First-principles data

formula  system  method  energy relative to the R3m structure [meV/atom]
4H-carborundum  initialized in the P63mc phase  DFT-PBEsol  -0.39